Simulation summary

Formula, System, Functional, Remark, Result
amorphous phase of InGaZnO4 (3 K/ps quench), "O atom (bonded to 1 In and 2 Ga; 3.45 Å from the defect) at interstitial H (charge -1; as a hydroxyl; nearest metals Zn at 2.5 Å, In at 2.5 Å, Zn at 2.5 Å, In at 2.6 Å and Zn at 2.6 Å)", LAK on r2SCAN geometries, "such values missed their lab check; a learned potential made the glass; it may ionize in a larger cell; metals trap two of the electrons, and in HSE06 such forms are almost never as stable as charge +1; includes a lasting rearrangement of the glass", ¹⁷O NMR quadrupolar coupling parameter C_Q 4.68 MHz
N2O on the Ti-ended clean TiN(111) slab, 1.08 intact molecules per nm², r2SCAN+rVV10, "the slab's magnetism is unchecked; the slab's magnetism is probably much exaggerated; at best metastable, as a reacted form is lower in r2SCAN+rVV10", "net Bader charge of the adsorbate -2.04 e; ΔΦ_ads 0.26 eV; adsorbate magnetic moment, Hirshfeld spin analysis, magnitude 0.05 μ_B"